Simulation summary

r2SCAN+U gives rhombohedral Ag6MnF12 in R-3, rhombohedral an Ag-projected mean phonon frequency of 101 cm-1, a Mn-projected mean phonon frequency of 363 cm-1 and a F-projected mean phonon frequency of 237 cm-1.
r2SCAN+U predicts that monoclinic Fe2TiO5 in C2/c, monoclinic (at 300 K) has a κ_ph of 5.1 W/m-K, an isotopically pure κ_ph of 5.1 W/m-K, a lattice contribution to the thermal conductivity with 100 nm grains of 3.8 W/m-K, a phonon thermal diffusivity of 1.7 mm²/s, a C_V of 3.00 MJ/(m³ K) and a heat-capacity-weighted anharmonic linewidth (% of frequency) of 3.3.
r2SCAN + SOC predicts that electrons in Hg3BeTe4 in P-43m (remark: The undoped crystal's own electrons and holes change the coefficient by 10 μV/K or more up to 10¹⁸ per cm³ at 600 K and up to 10¹⁸ at 900 K, and the second set's often at heavier doping and lower temperature too. Those values hang on the gap, and on giving electrons and holes the same relaxation time. r2SCAN usually makes a gap too narrow. HSE06 gives these bands a gap of 0.63 eV) has a Seebeck coefficient S at room temperature and doping concentration 1e+18 cm⁻³ of -120 uV/K and a Seebeck coefficient S at room temperature and doping concentration 1e+19 cm⁻³ of -43 uV/K.
DFT (r2SCAN) gives orthorhombic ordered Hg0.25Zn0.75O in Pmn2_1, orthorhombic a Hg-projected mean phonon frequency of 70 cm-1, a Zn-projected mean phonon frequency of 180 cm-1 and an O-projected mean phonon frequency of 419 cm-1.
r2SCAN + SOC gives electrons in stannite-type Ag2ZnSnS4 (remark: The undoped crystal's own electrons and holes change the coefficient by 10 μV/K or more up to 10¹⁸ per cm³ at 900 K, and the second set's often at heavier doping and lower temperature too. Those values hang on the gap, and on giving electrons and holes the same relaxation time. r2SCAN usually makes a gap too narrow. HSE06 gives these bands a gap of 1.34 eV) a peak thermoelectric power factor per relaxation time at 900 K for a thermopower magnitude of 100 μV/K or more of 7.6 ×10¹⁰ W/(m K² s).
HSE06 + SOC predicts that electrons in monoclinic Zn3TeSe2 in Cc, monoclinic has a peak thermoelectric power factor per relaxation time at room temperature of 1.5 ×10¹⁰ W/(m K² s), a peak thermoelectric power factor per relaxation time at 600 K of 3.9 ×10¹⁰ W/(m K² s) and a peak thermoelectric power factor per relaxation time at 900 K of 7.0 ×10¹⁰ W/(m K² s).
r2SCAN and PBEsol+U gives wurtz-stannite Cu2MnSiS4 a maximum polar LO phonon wavenumber of 533 cm-1.
r2SCAN+rVV10 and r2SCAN gives lecontite (NH4NaSO4·2H2O) a dimensionless Fröhlich coupling strength for electrons of 3.25, an E_b (electron polaron) of 196 meV, an electron-polaron mass m_pol of 1.1 mₑ, a valence-band Fröhlich constant of 15.6 and an average LO phonon energy of 58 meV.